| Compound | Symmetry | Case | Method | Result |
|---|---|---|---|---|
| orthorhombic Sr2AuZn4Ge3 | C222 | point defect K_Sr, 1 of 6 replaced | DFT-r2SCAN | mean density of states in a window of roughly ±0.4 eV centred on EF 0.296 states/eV per atom |
| rhombohedral Sr2Al3Sn | R-3m | point defect Ca_Sr, 1 of 8 replaced | AM05 | mean density of states in a window of roughly ±0.4 eV centred on EF 0.428 states/eV per atom |
| A15 Nb3Ge | Pm-3n | Mg substituting for Nb, 16.7% Mg | WC | mean density of states in a window of roughly ±0.4 eV centred on EF 0.722 states/eV per atom |
| trigonal Hf2ZrS4Te2 | P-3m1 | - | r²SCAN+D3(BJ) | mean density of states in a window of roughly ±0.4 eV centred on EF 0.211 states/eV per atom |
| NbIr | P4/mmm | Rh substituting for Nb, 12.5% Rh | DFT-r2SCAN | mean density of states in a window of roughly ±0.4 eV centred on EF 0.746 states/eV per atom |
| δ-Pd2Al3 | - | point defect Lu_Pd, 1 of 12 replaced | DFT-PBEsol | mean density of states in a window of roughly ±0.4 eV centred on EF 0.249 states/eV per atom |
| rhombohedral Co2AgAl2 | R3m | point defect Al_Ag^{0}, 35-atom supercell | DFT-PBEsol | mean density of states in a window of roughly ±0.4 eV centred on EF 0.827 states/eV per atom; degree of spin polarisation around EF -33.08 %; net μ_spin per cell 10.48 μ_B; maximum site-projected spin moment 1.180 μ_B |
| cubic LaFe2 | Fd-3m | - | DFT-HSE06 | mean density of states in a window of roughly ±0.4 eV centred on EF 0.644 states/eV per atom; degree of spin polarisation around EF -24.96 %; maximum site-projected spin moment 2.963 μ_B |
| B2 VRu | Pm-3m | Cu substituting for V, 1 in 16 | DFT-r2SCAN | mean density of states in a window of roughly ±0.4 eV centred on EF 1.239 states/eV per atom |
| orthorhombic Y3Ir2Pd | Cmmm | - | DFT-PBEsol | mean density of states in a window of roughly ±0.4 eV centred on EF 0.458 states/eV per atom |
| Ir2W2PO9 | Pm | middle pair | DFT-r2SCAN | mean density of states in a window of roughly ±0.4 eV centred on EF 0.274 states/eV per atom |
| orthorhombic SnS | Amm2 | point defect Al_Sn (4-fold site), 4.17% Al doping | DFT-r2SCAN | mean density of states in a window of roughly ±0.4 eV centred on EF 0.115 states/eV per atom |